compound & functional & result \\
\hline
the gas-phase reaction ReCp(C2H4)(CO)2 → ReCp(CO)2 + C2H4 & PBE0-D3(BJ) & Re-L bond length in the reactant (L = leaving ligand, bound through C) 2.214 Å; total Wiberg-Mayer bond order to the leaving ligand 1.08; Bader charge of the leaving ligand in the reactant -0.22 e; electronic dissociation energy to unrelaxed fragments 313 kJ mol⁻¹ \\
gas-phase reaction ReO3Et → ReO3 + Et & PBE0-D3(BJ) & Re-L bond length in the reactant (L = leaving ligand, bound through C) 2.073 Å; total Wiberg-Mayer bond order to the leaving ligand 0.83; inverse compliance constant of the breaking bond 255 N/m; Bader charge of the leaving ligand in the reactant -0.16 e; electronic dissociation energy to unrelaxed fragments 365 kJ mol⁻¹ \\